DFT results

Pd₂NiGa (No. 123) / PBEsol+SOC / theoretical E_g 0.00 eV
AgCu2VSe4 (P-42m) / HSE06 / theoretical E_g 1.67 eV
TaAg2Ga3 (P4mm), on the lattice of TaAg2Al3 / SCAN / theoretical E_g 0.00 eV
Zr₆BSi₂ (No. 189) / LDA / theoretical E_g 0.00 eV